Simulation summary

compound & space group & case & method & remark & result \\
\hline
*NH$_3$ → *NH$_2$ + *H on CH$_2$CHCH$_2$*-precovered Ir(111), 1.9 CH$_2$CHCH$_2$* nm⁻² & - & supercell area of 1.03 nm² & harmonic transition-state theory on RPBE//rev-vdW-DF2 & any barrier to entering the layer is left out & log10 of the reaction probability per collision from the gas (300 °C, if the layer doesn't block it) -9.4 \\
polar orthorhombic (Pca21) Hf0.75Zr0.25O2 with Sr on 3.12% of the cation sites and compensating vacancies on 1.56% of the O sites & - & stress-free, one quasi-random Hf23Zr8SrO63 cell, uniform polarization reversal with the polar and spacer layers swapping roles & HSE06 on r2SCAN+rVV10 geometries & not checked against measurements; may be too low, as this method's own top may lie elsewhere; another path to the same state is lower & switching barrier 55.3 meV per formula unit \\
reaction Rh(CH2CHCHCH2)(Cp)* → Rh(CH2CHCCH2)(Cp)* + H* on Rh(211) precovered with 7.9 O per nm² & - & supercell area of 1.78 nm² & RPBE//rev-vdW-DF2 & the surface itself rearranges; the layer rearranges into a higher form than its reference, and a lower one may exist & energy of the transition state relative to the gas-phase reactant 1.43 eV; energy of the transition state less that on the clean surface, both relative to the gas 1.51 eV \\
θ-TaN(0001), with a full layer of NH in the places of the next N & - & band of the bend of NH bonded to three Ta (the 3rd highest in wavenumber of 3 such; 11 modes per cell), 0.9 nm² surface cell & PBEsol & not checked against measurements; this method's intensities are noisy here, and weak ones by twofold or more; an idealized termination & infrared intensity (per cell, field normal to the surface) 0.2 km/mol \\
amorphous In-Ga-Zn-O (In:Ga:Zn = 5:1:3) & - & metal with a share of the trapped electrons at interstitial H (charge -1; with two electrons trapped on metals) & HSE06 ΔSCF on r2SCAN geometries & not checked against measurements; a learned potential made the glass; most sites may ionize in a larger cell; some sites aren't minima in HSE06; most sites include a lasting rearrangement of the glass; most sites are probably less stable than at charge +1 & scatter (1σ) of the core-level In 3d binding-energy shift (over 32 sites where that is In) 0.31 eV \\
corundum (Al$_2$O$_3$) & - & ($\mathrm{Ge_{Al}}$–$\mathrm{N_{O}}$) defect complex, charge +1, spin 1/2, about C1 symmetry, nucleus: O with 3 Al at 1.89 to 2.01 Å and 1 Ge at 1.96 Å, 2.69 Å from the atom with the most spin & HSE06 & - & principal ¹⁷O hyperfine value (smallest in size) 0.87 MHz; principal ¹⁷O hyperfine value (middle in size) 1.04 MHz; principal ¹⁷O hyperfine value (largest in size) -10.0 MHz; core-polarization part of the isotropic ¹⁷O hyperfine coupling 2.64 MHz \\
the reaction NiCl2* → NiCl* + Cl* on Ni-terminated δ-Ni2Si(100) (axes b < a < c) precovered with 22.9 Ni per nm² & - & 1.05 nm² cell & optB88-vdW//rev-vdW-DF2 & the same calculation in rev-vdW-DF2 missed its lab check on clean surfaces' barriers; no saddle was found on the path & energy of the proposed path's top above the separately adsorbed products 0.20 eV; energy of the proposed path's top relative to the gas-phase reactant -4.15 eV; energy of the proposed path's top less that on the clean surface, both relative to the gas -0.60 eV \\
the gas-phase dissociative electron attachment e⁻ + La(NH2)(NMe2)2 → La(NMe2)2 + NH2⁻ & - & - & PBE0-D3(BJ)//ωB97X-D3(BJ) & not checked against measurements & thermochemical threshold energy at 0 K 3.30 eV \\
O-deficient site (V_O) with added S close to the a-ZrO$_2$/a-Al$_2$O$_3$ interface & - & 0.1 Å from interface 1 on the amorphous Al$_2$O$_3$ side & r2SCAN & one site in one model; includes a wider rearrangement of the stack; a lower structure may be missing; not checked against measurements & binding energy (positive if bound) relative to a free S atom (charge +2 before and after) 1.51 eV; binding energy (positive if bound) relative to a free S atom (Fermi level at mid-gap of amorphous ZrO2) 2.66 eV \\
O vacancy close to the Ge(001)/HfO$_2$ interface & - & 0.2 Å into the amorphous HfO2 from interface 2, the lower (001) face of Ge against HfO2, at a site bonded to 2 Ge + 1 Hf & HSE06 & one site in one model; one charge is only metastable; this method missed its lab check & transition level above valence band of Ge (-1/-2) 0.80 eV; transition level below conduction band of Ge (-1/-2) -0.14 eV; transition level above valence band of amorphous HfO2 (-1/-2) 2.59 eV; transition level below conduction band of amorphous HfO2 (-1/-2) 2.97 eV \\
bare 4H-SiC(11$\bar{2}$0) & - & etch step CCl4(g) → CCl3 (on 1 Si) + Cl (on 1 Si), where the CCl3 is held only through its Cl, with no bond from its C to the surface (CCl4 breaking its C-Cl bond), 1.07 nm² supercell & HSE06-D3(BJ)//r2SCAN+rVV10 & not checked against measurements & adsorption energy before reaction (negative if bound) -0.93 eV \\
amorphous oxide of In and Zn in the atomic ratio 2:1 & - & In atom (bonded to 5 O; 2.71 Å from the defect) at interstitial H (charge -1; as H on metal; nearest metals Zn at 1.6 Å, Zn at 2.4 Å, In at 2.7 Å, In at 3.3 Å and In at 3.4 Å) & HSE06 on r2SCAN geometries & such values missed their lab check, which had only other elements; a learned potential made the glass; usually not the lowest form at this charge; the sign means little, as η is near 1 & quadrupole coupling C_Q of ¹¹⁵In 233 MHz \\
bare GaN(10-10) & - & ordered monolayer of the carboxylic acid C12H24O2 (R-COOH → RCOO* + H*, R = undecyl, H* on a surface anion), 2.43 molecules per nm², 2 per cell & rev-vdW-DF2 & - & number of gauche bonds in the tails 0 per cell; mean number of bonds to the surface 2 per molecule; mean bond length from the molecule's O to the surface's Ga 1.99 Å \\
gaseous Ti(GeH3)(NMe2)3 & - & name: tris(dimethylamido)(germyl)titanium & ωB97M-V//ωB97X-D3(BJ) & not checked against measurements & vertical ionization energy 7.99 eV; adiabatic ionization energy 7.33 eV; vertical electron affinity 0.00 eV; adiabatic electron affinity 1.02 eV; anion vertical detachment energy 1.65 eV \\
cubic O$_3$Y$_2$ & Ia$\bar{3}$ & ($\mathrm{Al_{Y}}$–$\mathrm{Al_{Y}}$) defect complex, charge +1, spin 1/2, on the Y site with 6 O at a mean 2.28 Å and the Y site with 6 O at a mean 2.28 Å, about C1 symmetry, nucleus: Y with 6 O at 2.24 to 2.34 Å, 3.83 Å from the atom with the most spin & HSE06 & a lower, rearranged state exists; the isotropic part lacks core polarization & principal ⁸⁹Y hyperfine value (smallest in size) 0.98 MHz; principal ⁸⁹Y hyperfine value (middle in size) 1.02 MHz; principal ⁸⁹Y hyperfine value (largest in size) 1.08 MHz \\
surface step Mo(acac)3* → Mo(acac)2* + acac* on a slab of Mo(110) carrying 3.4 preadsorbed C$_2$H$_5$ per nm² & - & 1.75 nm² cell, acac: acetylacetonate & r2SCAN+rVV10//rev-vdW-DF2 & the same calculation in rev-vdW-DF2 missed its lab check on clean surfaces' barriers; it binds differently on the clean surface & energy of the transition state less that on the clean surface, both relative to the gas 2.26 eV \\
Ni(CH3NC(CH3)NCH2)(Me-amd) adsorbed on Ni(111) & - & Me-amd: N,N'-dimethylacetamidinate & optB88-vdW//rev-vdW-DF2 & the same calculation in rev-vdW-DF2 missed its lab check & formation energy (against Ni(s), CH4(g), NH3(g) and H2(g)) 7.19 eV \\
hydroxylated (101) face of α-cristobalite SiO$_2$ with 4.9 OH nm⁻² present as single silanols & - & band of the O-H stretch of weakly hydrogen-bonded OH bonded to Si (the higher in wavenumber of 2 such; 3 modes per cell) at the reacting site after the step O-SiMe3* + [AlMe2(OiPr)]2 → O-Al2Me3(OiPr)2* + SiMe4 (earlier: SiMe3(NMe2) binds at O-H and loses NMe2 as HNMe2), 1.6 nm² surface cell & rev-vdW-DF2 & not checked against measurements; the product may have lower forms & infrared intensity (per cell, field normal to the surface) 72 km/mol \\
SiTi & Pnma & Rh dissolved, chemical potentials bounded by the elemental phases or spontaneous vacancy formation, competing compounds not considered & PBEsol on r2SCAN geometries & the same calculation in r2SCAN missed its lab check & equilibrium activation energy of diffusion by Ti vacancies, from its most stable site (Ti-rich) 8.15 eV; equilibrium activation energy of diffusion by Ti vacancies, from its most stable site (Si-rich) 4.56 eV \\
5-coordinated surface site of FeF$_3$ (01$\bar{1}$2) & - & reaction Fe(acac)2* + F* + Sn(acac)2(g) → Fe(acac)3* + SnF(acac)(g) at a top Fe atom (originally bonded to 5 F), 1.33 nm² supercell & rev-vdW-DF2//r2SCAN+rVV10 & not checked against measurements; a state may be metastable; crowded by its periodic images & reaction energy of the ligand's uptake 0.90 eV \\
Al$_2$Cu & I4/mcm & cleavage along the (100) plane, C16 structure, split-layer cut (one plane's atoms distributed over both sides), symmetric Al termination & r2SCAN+rVV10 on r2SCAN geometries & not checked against measurements & relaxed work of separation (both faces together, in the 1×1 cell) 3.32 J/m² \\
the reaction MoCp2* + H* → Mo(Cp)* + CpH* on Mo/N-terminated β-Mo2N(001) & - & - & harmonic transition-state theory on rev-vdW-DF2 & this method missed its lab check on barriers; a lower path, on which other bonds change too, may exist; only an estimate, as no saddle converged & log10 of the backward rate constant in s⁻¹ (300 °C, per site at unit coverages) -5.3 \\
clean Cu(111) & - & reaction F* + SiMe3* → SiMe3F (ligand's removal by a reducing agent's fragment; following SiMe3F → SiMe3* + F*; the grafted Si is bonded to three Cu of the surface), 0.88 nm² supercell & rev-vdW-DF2//r2SCAN+rVV10 & not checked against measurements & activation barrier 0.64 eV; reverse barrier (from the adsorbed products) 1.67 eV \\
reaction Co(iPr-amd)2* → Co(CH3CH(CH2)NC(CH3)NCH(CH3)CH3)(iPr-amd)* + H* on Co/Si-terminated CoSi(100) precovered with 10.2 H per nm² & - & 1.56 nm² cell, iPr-amd: N,N'-diisopropylacetamidinate & harmonic transition-state theory on rev-vdW-DF2 & this method missed its lab check on clean surfaces' barriers; may be too fast, as any rise to the separated fragments isn't counted & log10 of the reaction probability per collision from the gas (300 °C, if the layer doesn't block it) 0.0 \\